PBEsol run on NaInO [P4/mmm] finished: density of states within about 0.2 eV of the Fermi level = 0.218 states/eV per atom
LDA run on NbWS3Se [P3m1] finished: density of states within about 0.2 eV of the Fermi level = 0.463 states/eV per atom